the gas-phase dissociative ionization e⁻ + PH2(OiPr) → PH2⁺ + OiPr + 2 e⁻ by r2SCAN-D4//ωB97X-D3(BJ) (remark: not checked against measurements) → reaction threshold energy from thermochemistry at 0 K 13.27 eV
ZrAl (space group Cmcm, #63), single Zr self-diffusion hop by the vacancy mechanism, migration path of 3.36 Å, initial-to-final site vector (0.5, -0.18, 0.5) in crystal coordinates by r²SCAN (remark: not checked against measurements) → migration energy E_m 1.59 eV
D1a WNi4, r2SCAN-optimized geometry by HSE06 + Boltzmann transport with a constant mean free path (remark: the same calculation in r2SCAN missed its lab check) → apparent charge-carrier density from the modulus of the mean Hall constant at 295 K 9.70 ×10²² cm⁻³, Hall mobility at 295 K divided by the mean free path in nm 0.541 cm2/V·s
Ru (space group P63/mmc), free-standing 0.94 nm diameter [10-10] nanowire, 24 atoms per repeat by r²SCAN (remark: magnetic here, unlike the bulk, perhaps spuriously; functionals differ widely on its moments) → max. site magnetic moment 0.77 Bohr magnetons, lowest signed atom-resolved magnetic moment (positive along the largest moment) -0.14 Bohr magnetons, sum of local magnetic moments per 24-atom cell 4.68 Bohr magnetons
amorphous In-Ga-Zn oxide (In:Ga:Zn = 3:1:2), O atom (neighbours Zn at 1.95 Å (which has 5 O), In at 2.05 Å (5 O), In at 2.05 Å (5 O); 2.61 Å from the defect) at an O vacancy holding one H (charge +1; as H on metal; the missing O was bonded to 3 In; nearest metals In at 2.0 Å, In at 2.3 Å, In at 2.5 Å, Zn at 3.6 Å and In at 3.7 Å) by HSE06 on r2SCAN geometries (remark: such values missed their lab check; a learned potential made the glass) → NQCC C_Q for ¹⁷O 4.51 MHz, EFG asymmetry parameter η 0.11
near-interface N_O with added F in a-SiO2/a-InGaZnO4 (model 2), in the amorphous InGaZnO4, 6.4 Å away from interface 1 by HISS (remark: one site in one model; includes a wider rearrangement of the stack; an unsure charge correction; a nearby site is lower; a lower state of another sort isn't counted; not checked against measurements) → binding energy E_b referenced to an isolated F atom, positive for a bound state, with the defect charge unchanged at +4 2.04 eV, binding energy of F relative to a free F atom (positive if bound), Fermi level at the VBM of amorphous InGaZnO4 2.04 eV
InGaZnO4 (space group R3m) with 4% Al substitution on the Ga sublattice (4.9×10²⁰ cm⁻³), non-SOC calculation, crystal with distinct Ga and Zn layers, ordered array of charge-neutral dopants, undoped lattice constants from r2SCAN by LAK on r2SCAN geometries (remark: not checked against measurements) → shift of the valence band maximum on doping, referenced to the host atomic cores -0.004 eV, retained spectral weight at the valence band maximum (VBM) 100 %, Al contribution to the valence band maximum 0.0 %, change in CBM energy due to doping, with the host atom cores as reference 0.016 eV, spectral weight retained by the conduction band edge 100 %, proportion of the CBM wavefunction residing on Al 0.4 %
the gas-phase ion-pair formation e⁻ + AgCl(NH3) → Ag(NH3)⁺ + Cl⁻ + e⁻ by ωB97M-V//ωB97X-D3(BJ) (remark: not checked against measurements) → reaction threshold energy from thermochemistry at 0 K 6.36 eV
isolated O⁰–Hf⁰ atom pair, lowest state found, repulsive part of V(R), classical collision of moving Hf with stationary O, lab-frame projectile energy by scalar-relativistic r2SCAN (remark: not checked against measurements) → S_n at 1216 eV 495 eV Å², S_n at 3647 eV 937 eV Å², S_n at 12156 eV 1650 eV Å², S_n at 36469 eV 2410 eV Å²
clean Mo(110), N atom (in C8H24N4Ta; bonded to 2 C and Ta) of the adsorbed product of the step Ta(NMe2)5 → Ta(NMe2)4* + NMe2*, θ = 0.89 nm⁻² by r2SCAN ΔSCF on r2SCAN+rVV10 geometries (remark: its lab check passed, but had no case like this; the product may have lower forms; the hole is probably overscreened in this small cell; a charge-transfer final state, so the main line may lie higher) → N 1s XPS peak position on a Fermi-referenced binding-energy scale calibrated with one measured line 398.62 eV
bare β-Si3N4(0001), C atom (in C3H8Si; bonded to 3 H and Si; one of 2 alike) of reacted SiMe3Cl (split into C3H8Si (on N and Si), H (on N) and Cl (on Si)), coverage 0.67 per nm² by r2SCAN+rVV10 (remark: the surface is metastable, as it has a lower form; other products may be lower) → d(C–H) 1.09 Å, d(C–Si) 1.87 Å, height above the topmost non-hydrogen atom of the adsorbate-free surface 3.0 Å
diamond cubic Si (space group Fd-3m), Au on Si's site, charge +1, no free-carrier scattering, 1e20 defects/cm³ by r2SCAN + T-matrix and Boltzmann transport (remark: this method missed its lab check on dopants that give free carriers; rough, as its electronic state depends on the k-points; rough, as an atom is too loosely held to be harmonic; sensitive to a small gap between the defect's levels) → LTC at 300 K with the defect modelled solely by its mass difference ΔM 58.8 W/mK, phonon thermal conductivity at 300 K with defect-induced force-constant changes but no mass difference 38.3 W/mK
gas-phase ion-pair formation e⁻ + isoprene → CH3C(CH2)CHCH⁺ (rearranged) + H⁻ + e⁻, parent molecule: 2-methyl-1,3-butadiene by B2GP-PLYP-D3(BJ)//ωB97X-D3(BJ) (remark: not checked against measurements) → reaction threshold energy from thermochemistry at 0 K 10.92 eV
polar orthorhombic (Pca21) HfO2 with Y on 6.25% of the cation sites and Nb on 6.25% of the cation sites, (001) film at -2% biaxial strain, one quasi-random Hf28Y2Nb2O64 cell, single domain, axis 1 the long one and 3 along the polarization as counted from fluorite by r²SCAN (remark: not checked against measurements) → elastic constant C44 96 GPa, elastic constant C55 102 GPa, elastic constant C66 150 GPa
hydroxylated (0001) surface of wurtzite ZnO with 5.6 bridging OH groups per nm², In atom (in C2H6In; bonded to 2 C, and to 2 O of the surface) of reacted InMe3 (split into C2H6In (on O) and CH3 (on Zn)), θ = 0.92 nm⁻² by r2SCAN ΔSCF on r2SCAN+rVV10 geometries (remark: not checked against measurements; the slab has an unscreened polarization field; other products may be lower) → In 3d5/2 CLS w.r.t. In bound to 3 C in gaseous Me3In -3.00 eV, initial-state part of the In 3d5/2 shift (relative to In bonded to 3 C in gaseous InMe3) -1.93 eV, final-state (screening) part of the In 3d5/2 shift (relative to In bonded to 3 C in gaseous InMe3) -1.07 eV
antipolar orthorhombic (Pbca) ZrO2 with La on 12.5% of the cation sites and compensating vacancies on 3.12% of the O sites, with the dopants clustered on neighbouring sites, stress-free, Zr28La4O62 cell by HSE06 on r2SCAN+rVV10 geometries (remark: not checked against measurements; the polar phase is strongly distorted) → energy difference from the polar Pca2_1 phase, E − E(Pca2_1) -10.4 meV per formula unit
(101) face of alpha-cristobalite SiO2 with 2.4 O-bound trimethylsilyl groups and 2.4 OH groups per square nanometre, C atom (in a molecule with no bond to the surface; bonded to O and 2 C; one of 2 alike) of intact adsorbed acetylacetone (enol), θ = 0.61 nm⁻² by r2SCAN ΔSCF on r2SCAN+rVV10 geometries (remark: not checked against measurements; one of several forms of this termination; at best metastable, as a reacted form is lower) → C 1s BE relative to C coordinated to O and 2 C in acetylacetone vapor (1.25, 1.43 and 1.50 Å from the adjacent heavy atoms) -0.46 eV, initial-state part of the C 1s shift (relative to C bonded to O and 2 C in gaseous Hacac, 1.25, 1.43 and 1.50 Å from its heavy neighbours) 0.48 eV, final-state (screening) part of the C 1s shift (relative to C bonded to O and 2 C in gaseous Hacac, 1.25, 1.43 and 1.50 Å from its heavy neighbours) -0.94 eV
H at an interstitial site in low-density amorphous InGaZnO4, ρ = 4.75 g cm⁻³, charge -1, H coordinated by 2 Zn (1.62 Å, 1.68 Å), nearest-neighbour O of H at 2.81 Å by r²SCAN (remark: a learned potential made the glass; this method's wavenumbers just missed their lab check) → highest hydrogen mode frequency, harmonic 1601 cm^-1, H Bader charge -0.39 e
a-GaZnO (Ga:Zn = 1:2), nearest metal to an H on metal at interstitial H (charge -1) by HSE06 ΔSCF on r2SCAN geometries (remark: not checked against measurements; a learned potential made the glass; some sites include a lasting rearrangement of the glass; most sites probably have a lower form) → Zn 2p ΔBE spread (1σ over the 6 selected sites that are Zn) 0.36 eV
NO* dissociation to N* and O* on the Ir(211) surface by rev-vdW-DF2 (remark: not checked against measurements) → energy change of the surface reaction, each species adsorbed on its own -1.29 eV
gas-phase reaction B(OEt)3 + H2S → B(OEt)2(SH) + EtOH by CCSD(T)//PBE0-D3(BJ) (remark: not checked against measurements) → enthalpy of reaction at 298 K 71.6 kJ/mol
conversion of adsorbed Ti(NH)I2 to adsorbed Ti(HI)NI on the N/Ti-terminated TiN(100) surface by r2SCAN+rVV10//rev-vdW-DF2 (remark: the same calculation in rev-vdW-DF2 missed its lab check) → E_a from the adsorbed reactant 3.06 eV
isolated Ne⁰–Cl⁰ atom pair, pair potential normalized to the Coulomb repulsion of the bare nuclei, lowest electronic state obtained by scalar-relativistic r2SCAN (remark: not checked against measurements) → screening function at an interatomic distance of 2.6 Å 3.31e-05, screening function at an interatomic distance of 2.8 Å -2.15e-06
SiH4 adsorbed on bare monoclinic HfO2(-111), coverage 0.76 per nm², intact by HSE06-D3//r2SCAN+rVV10 (remark: not checked against measurements; at best metastable, as a reacted form is lower in r2SCAN+rVV10) → E_ads (negative for stable adsorption) -0.94 eV